When an O atom (bonded to 4 Zn at 1.96 to 2.00 Å) in am-InGaZnO4 (undefected host, quenched structure no. 8) is calculated with r²SCAN with semicore states (remark: such values missed their lab check; a learned potential made the glass), the ¹⁷O quadrupolar coupling constant C_Q is 1.59 MHz.